Calculated properties

When TiNbSe4 (titanium niobium selenide) [C2/m] is calculated with r²SCAN+rVV10, the ε2 at 3 eV excluding the intraband (Drude) term is 6.5 and the ε2 at 5 eV excluding the intraband (Drude) term is 11. We ran r2SCAN on the Ca-Ag-In compound CaAgIn4 [Cmcm] and found that its ε2 at 0.5 eV excluding the intraband (Drude) term is 109, its ε2 at 0.75 eV excluding the intraband (Drude) term is 82, its ε2 at 1 eV excluding the intraband (Drude) term is 61, its ε2 at 1.25 eV excluding the intraband (Drude) term is 50, its ε2 at 1.5 eV excluding the intraband (Drude) term is 43 and its ε2 at 2 eV excluding the intraband (Drude) term is 24. When the Rh-Pd-Cu-Ga compound RhPdCuGa [F-43m] is calculated with r2SCAN, the ε2 at 0.5 eV excluding the intraband (Drude) term is 13, the ε2 at 0.75 eV excluding the intraband (Drude) term is 22, the ε2 at 1 eV excluding the intraband (Drude) term is 27, the ε2 at 1.25 eV excluding the intraband (Drude) term is 26, the ε2 at 1.5 eV excluding the intraband (Drude) term is 26 and the ε2 at 2 eV excluding the intraband (Drude) term is 19. We ran r2SCAN on the La-Ir-Zn-Ga compound La2IrZn3Ga4 [P-4m2] and found that its ε2 at 3 eV excluding the intraband (Drude) term is 12 and its ε2 at 5 eV excluding the intraband (Drude) term is 8.8. We ran r2SCAN on LaTiN2 (lanthanum titanium nitride) [Pmmn] and found that its ε2 at 3 eV excluding the intraband (Drude) term is 3.5 and its ε2 at 5 eV excluding the intraband (Drude) term is 7.7. We ran r2SCAN on Pd8Al2B [C2/m] and found that its ε2 at 3 eV excluding the intraband (Drude) term is 9.8 and its ε2 at 5 eV excluding the intraband (Drude) term is 6.1. When the Hf-Co-Ga compound HfCoGa2 [I4mm] is calculated with r2SCAN, the ε2 at 0.5 eV excluding the intraband (Drude) term is 59, the ε2 at 0.75 eV excluding the intraband (Drude) term is 37, the ε2 at 1 eV excluding the intraband (Drude) term is 31, the ε2 at 1.25 eV excluding the intraband (Drude) term is 22, the ε2 at 1.5 eV excluding the intraband (Drude) term is 21 and the ε2 at 2 eV excluding the intraband (Drude) term is 22. We ran r2SCAN on the Ca-Ag-Zn compound Ca3AgZn2 [P4/mmm] and found that its ε2 at 3 eV excluding the intraband (Drude) term is 5.6 and its ε2 at 5 eV excluding the intraband (Drude) term is 3.6. We ran r2SCAN on the Ba-Hf-Ir compound BaHfIr [P4/nmm] and found that its ε2 at 3 eV excluding the intraband (Drude) term is 6.6 and its ε2 at 5 eV excluding the intraband (Drude) term is 6.2. When Y6As2TeS3 [C2/m] is calculated with r2SCAN, the ε2 at 0.5 eV excluding the intraband (Drude) term is 71, the ε2 at 0.75 eV excluding the intraband (Drude) term is 25, the ε2 at 1 eV excluding the intraband (Drude) term is 9.1, the ε2 at 1.25 eV excluding the intraband (Drude) term is 6.2, the ε2 at 1.5 eV excluding the intraband (Drude) term is 3.9 and the ε2 at 2 eV excluding the intraband (Drude) term is 2.6. We ran r2SCAN on the Ag-Zn compound AgZn3 [Pmmn] and found that its ε2 at 3 eV excluding the intraband (Drude) term is 16 and its ε2 at 5 eV excluding the intraband (Drude) term is 2.2. We ran r2SCAN on the Ba-Ag-Au-Zn compound Ba2Ag6AuZn [C2/m] and found that its ε2 at 0.5 eV excluding the intraband (Drude) term is 72, its ε2 at 0.75 eV excluding the intraband (Drude) term is 43, its ε2 at 1 eV excluding the intraband (Drude) term is 36, its ε2 at 1.25 eV excluding the intraband (Drude) term is 28, its ε2 at 1.5 eV excluding the intraband (Drude) term is 19 and its ε2 at 2 eV excluding the intraband (Drude) term is 10. We ran r2SCAN on La6CS5 [C2/m] and found that its ε2 at 0.5 eV excluding the intraband (Drude) term is 33, its ε2 at 0.75 eV excluding the intraband (Drude) term is 7.9, its ε2 at 1 eV excluding the intraband (Drude) term is 2.8, its ε2 at 1.25 eV excluding the intraband (Drude) term is 1.5, its ε2 at 1.5 eV excluding the intraband (Drude) term is 1.1 and its ε2 at 2 eV excluding the intraband (Drude) term is 2.8. When Mg3Rh3Zn2B (magnesium rhodium zinc boride) [P-62m] is calculated with r2SCAN, the ε2 at 3 eV excluding the intraband (Drude) term is 20 and the ε2 at 5 eV excluding the intraband (Drude) term is 6.5. We ran r2SCAN on the La-Au-Ga-Al compound LaAu2GaAl [P4/nmm] and found that its ε2 at 3 eV excluding the intraband (Drude) term is 8.1 and its ε2 at 5 eV excluding the intraband (Drude) term is 8.5. We ran r2SCAN on the Rh-Pt-Sn compound Rh2PtSn4 [C2/m] and found that its ε2 at 0.5 eV excluding the intraband (Drude) term is 35, its ε2 at 0.75 eV excluding the intraband (Drude) term is 32, its ε2 at 1 eV excluding the intraband (Drude) term is 29, its ε2 at 1.25 eV excluding the intraband (Drude) term is 31, its ε2 at 1.5 eV excluding the intraband (Drude) term is 25 and its ε2 at 2 eV excluding the intraband (Drude) term is 20. When La2Sc2Bi2P (lanthanum scandium bismuth phosphide) [I4/mmm] is calculated with r²SCAN+rVV10, the ε2 at 3 eV excluding the intraband (Drude) term is 12 and the ε2 at 5 eV excluding the intraband (Drude) term is 11. We ran r2SCAN on CaIr2Si2 [I4/mmm] and found that its ε2 at 3 eV excluding the intraband (Drude) term is 7.3 and its ε2 at 5 eV excluding the intraband (Drude) term is 7.2. We ran r2SCAN on the Y-Rh-Pt-Zn compound Y3Rh2PtZn3 [P-62m] and found that its ε2 at 0.5 eV excluding the intraband (Drude) term is 66, its ε2 at 0.75 eV excluding the intraband (Drude) term is 51, its ε2 at 1 eV excluding the intraband (Drude) term is 38, its ε2 at 1.25 eV excluding the intraband (Drude) term is 45, its ε2 at 1.5 eV excluding the intraband (Drude) term is 24 and its ε2 at 2 eV excluding the intraband (Drude) term is 18. When Ca4C3S [P1] is calculated with r2SCAN, the ε2 at 3 eV excluding the intraband (Drude) term is 6.7 and the ε2 at 5 eV excluding the intraband (Drude) term is 3.8. We ran r2SCAN on NbB (niobium boride) [Pnma] and found that its ε2 at 0.5 eV excluding the intraband (Drude) term is 48, its ε2 at 0.75 eV excluding the intraband (Drude) term is 40, its ε2 at 1 eV excluding the intraband (Drude) term is 36, its ε2 at 1.25 eV excluding the intraband (Drude) term is 28, its ε2 at 1.5 eV excluding the intraband (Drude) term is 26 and its ε2 at 2 eV excluding the intraband (Drude) term is 23. We ran r2SCAN on Y2RuPt3Si4 (yttrium ruthenium platinum silicide) [P-4m2] and found that its ε2 at 3 eV excluding the intraband (Drude) term is 12 and its ε2 at 5 eV excluding the intraband (Drude) term is 8.8. We ran r2SCAN on the Sc-Ir-Ag compound Sc4IrAg3 [P4/mmm] and found that its ε2 at 3 eV excluding the intraband (Drude) term is 8.0 and its ε2 at 5 eV excluding the intraband (Drude) term is 7.0. We ran r2SCAN on Ta4CoGe [P4/mcc] and found that its ε2 at 0.5 eV excluding the intraband (Drude) term is 58, its ε2 at 0.75 eV excluding the intraband (Drude) term is 37, its ε2 at 1 eV excluding the intraband (Drude) term is 37, its ε2 at 1.25 eV excluding the intraband (Drude) term is 33, its ε2 at 1.5 eV excluding the intraband (Drude) term is 26 and its ε2 at 2 eV excluding the intraband (Drude) term is 23.